Computed values

formula, case, theory, remark, ETS relative to the separated reactants [eV], energy barrier with respect to the adsorbed state [eV], "transition-state energy difference between the inhibited and uninhibited surfaces (inhibited − uninhibited, each at its best site) [eV]", energy change of reaction from isolated reactants to adsorbed products [eV]
amorphous SiO₂ surface bearing 4.1 OH groups per nm², "reaction O-H* + RuO4 → O-RuO3(OH)* at a full inhibitor layer of (dimethylamino)trimethylsilane (bound by SiMe3(NMe2) + H* → SiC3H9* + C2H7N; 2.8 per nm²), cell footprint 1.45 nm²", rev-vdW-DF2//r²SCAN+rVV10, not checked against measurements; one patch of a glass that a learned potential made; the slab has a lower form, 1.67, 1.86, 0.96, 1.49